According to ωB97M-V//ωB97X-D3(BJ), the gas-phase electron-impact dissociative ionization PbOCl$_{2}$ + e⁻ → Cl⁺ + PbOCl + 2e⁻ (remark: not checked against measurements) has a thermochemical reaction threshold ΔE(0 K) of 14.54 eV.
At the CCSD(T)//ωB97X-D3(BJ) level, the gas-phase dissociative electron attachment e⁻ + SeCl(OiPr) → SeCl + OiPr⁻ (remark: not checked against measurements) shows a thermochemical reaction threshold ΔE(0 K) of 0.68 eV.